{"formula": "Li + Ir system (two neutral atoms in free space)", "case": "lowest electronic state found, relative to the separate atoms", "xc": "scalar-relativistic PBE0", "remark": "not checked against measurements", "interaction energy (0.125 Å apart) [eV]": 9562.8, "interaction energy (0.15 Å apart) [eV]": 6795.4, "interaction energy (0.2 Å apart) [eV]": 3748.0, "interaction energy (0.25 Å apart) [eV]": 2282.4, "interaction energy (0.3 Å apart) [eV]": 1494.8, "interaction energy (0.35 Å apart) [eV]": 1022.1}
{"formula": "Li + Ba system (two neutral atoms in free space)", "case": "lowest electronic state found, relative to the separate atoms", "xc": "scalar-relativistic r2SCAN", "remark": "not checked against measurements", "interaction energy (2.4 Å apart) [eV]": 0.439, "interaction energy (2.6 Å apart) [eV]": 0.178, "interaction energy (2.8 Å apart) [eV]": -0.076, "interaction energy (3 Å apart) [eV]": -0.213}
{"formula": "O + Ti system (two neutral atoms in free space)", "case": "lowest electronic state found, relative to the separate atoms", "xc": "scalar-relativistic r2SCAN", "remark": "not checked against measurements", "interaction energy (0.125 Å apart) [eV]": 8871.9, "interaction energy (0.15 Å apart) [eV]": 6498.7, "interaction energy (0.2 Å apart) [eV]": 3766.3, "interaction energy (0.25 Å apart) [eV]": 2343.2, "interaction energy (0.3 Å apart) [eV]": 1550.3, "interaction energy (0.35 Å apart) [eV]": 1082.6}
{"formula": "Mg + Al system (two neutral atoms in free space)", "case": "lowest electronic state found, relative to the separate atoms", "xc": "scalar-relativistic PBE0", "remark": "not checked against measurements", "interaction energy (0.8 Å apart) [eV]": 100.4, "interaction energy (0.9 Å apart) [eV]": 64.02, "interaction energy (1 Å apart) [eV]": 42.96, "interaction energy (1.1 Å apart) [eV]": 30.21, "interaction energy (1.2 Å apart) [eV]": 22.06, "interaction energy (1.3 Å apart) [eV]": 16.50}
{"formula": "O + V system (two neutral atoms in free space)", "case": "lowest electronic state found, relative to the separate atoms", "xc": "scalar-relativistic LDA", "remark": "not checked against measurements", "interaction energy (0.4 Å apart) [eV]": 794.6, "interaction energy (0.45 Å apart) [eV]": 580.1, "interaction energy (0.5 Å apart) [eV]": 420.9, "interaction energy (0.6 Å apart) [eV]": 219.7, "interaction energy (0.7 Å apart) [eV]": 114.2, "interaction energy (0.8 Å apart) [eV]": 59.89}
{"formula": "an isolated pair of neutral Ar and Os atoms", "case": "lowest electronic state found, relative to the separate atoms", "xc": "scalar-relativistic r2SCAN", "remark": "not checked against measurements; lacks spin-orbit coupling, which matters here", "interaction energy (2.8 Å apart) [eV]": 0.089, "interaction energy (3 Å apart) [eV]": 0.026, "interaction energy (3.25 Å apart) [eV]": -0.008}
{"formula": "He + Ba system (two neutral atoms in free space)", "case": "lowest electronic state found, relative to the separate atoms", "xc": "scalar-relativistic PBE0", "remark": "not checked against measurements", "interaction energy (1.4 Å apart) [eV]": 8.603, "interaction energy (1.5 Å apart) [eV]": 6.181, "interaction energy (1.6 Å apart) [eV]": 4.427, "interaction energy (1.8 Å apart) [eV]": 2.275, "interaction energy (2 Å apart) [eV]": 1.213, "interaction energy (2.2 Å apart) [eV]": 0.704}
{"formula": "an isolated pair of neutral Pd and Xe atoms", "case": "lowest electronic state found, relative to the separate atoms", "xc": "scalar-relativistic PBE0", "remark": "not checked against measurements", "interaction energy (1.4 Å apart) [eV]": 46.50, "interaction energy (1.5 Å apart) [eV]": 29.88, "interaction energy (1.6 Å apart) [eV]": 19.04, "interaction energy (1.8 Å apart) [eV]": 7.251, "interaction energy (2 Å apart) [eV]": 2.259, "interaction energy (2.2 Å apart) [eV]": 0.307}
{"formula": "an isolated pair of neutral Cr and Xe atoms", "case": "lowest electronic state found, relative to the separate atoms", "xc": "scalar-relativistic CCSD(T)", "remark": "not checked against measurements", "interaction energy (3.25 Å apart) [eV]": 0.033}
{"formula": "Sc + Os system (two neutral atoms in free space)", "case": "lowest electronic state found, relative to the separate atoms", "xc": "scalar-relativistic Hartree-Fock", "remark": "not checked against measurements", "interaction energy (0.7 Å apart) [eV]": 662.3, "interaction energy (0.8 Å apart) [eV]": 383.8, "interaction energy (0.9 Å apart) [eV]": 226.8}
{"formula": "Ar + Cr system (two neutral atoms in free space)", "case": "lowest electronic state found, relative to the separate atoms", "xc": "scalar-relativistic ωB97M-V", "remark": "not checked against measurements", "interaction energy (0.5 Å apart) [eV]": 879.5, "interaction energy (0.6 Å apart) [eV]": 518.8, "interaction energy (0.7 Å apart) [eV]": 308.7, "interaction energy (0.8 Å apart) [eV]": 182.5, "interaction energy (0.9 Å apart) [eV]": 114.7, "interaction energy (1 Å apart) [eV]": 76.98}
{"formula": "an isolated pair of neutral Mo and Ru atoms", "case": "lowest electronic state found, relative to the separate atoms", "xc": "scalar-relativistic LDA", "remark": "not checked against measurements", "interaction energy (0.7 Å apart) [eV]": 889.2, "interaction energy (0.8 Å apart) [eV]": 519.9, "interaction energy (0.9 Å apart) [eV]": 301.0, "interaction energy (1 Å apart) [eV]": 175.7, "interaction energy (1.1 Å apart) [eV]": 102.7, "interaction energy (1.2 Å apart) [eV]": 58.68}
{"formula": "Na + Pb system (two neutral atoms in free space)", "case": "lowest electronic state found, relative to the separate atoms", "xc": "scalar-relativistic ωB97M-V", "remark": "not checked against measurements; lacks spin-orbit coupling, which matters here", "interaction energy (1.5 Å apart) [eV]": 15.66, "interaction energy (1.6 Å apart) [eV]": 10.79, "interaction energy (1.8 Å apart) [eV]": 5.024, "interaction energy (2 Å apart) [eV]": 2.033, "interaction energy (2.2 Å apart) [eV]": 0.432, "interaction energy (2.4 Å apart) [eV]": -0.405}
{"formula": "O + Na system (two neutral atoms in free space)", "case": "lowest electronic state found, relative to the separate atoms", "xc": "scalar-relativistic CCSD(T)", "remark": "not checked against measurements; less sure, as one determinant describes the pair poorly", "interaction energy (1.1 Å apart) [eV]": 14.69}
{"formula": "an isolated pair of neutral Br and Tl atoms", "case": "lowest electronic state found, relative to the separate atoms", "xc": "scalar-relativistic ωB97M-V", "remark": "not checked against measurements; lacks spin-orbit coupling, which matters here", "interaction energy (1.8 Å apart) [eV]": 5.461, "interaction energy (2 Å apart) [eV]": -0.104, "interaction energy (2.2 Å apart) [eV]": -2.633}
{"formula": "B + Y system (two neutral atoms in free space)", "case": "lowest electronic state found, relative to the separate atoms", "xc": "scalar-relativistic Hartree-Fock", "remark": "not checked against measurements", "interaction energy (0.125 Å apart) [eV]": 9171.0, "interaction energy (0.15 Å apart) [eV]": 6619.8, "interaction energy (0.2 Å apart) [eV]": 3843.4, "interaction energy (0.25 Å apart) [eV]": 2493.0, "interaction energy (0.3 Å apart) [eV]": 1711.2, "interaction energy (0.35 Å apart) [eV]": 1189.8}